DFT results

rock-salt tin monoselenide was studied in r2SCAN+rVV10, where its formation energy per atom equals -0.44 eV/atom. When SnSe (Pnma) is measured, the formation enthalpy is -21.7 kcal/mol (298 K, hot-zone calorimetry).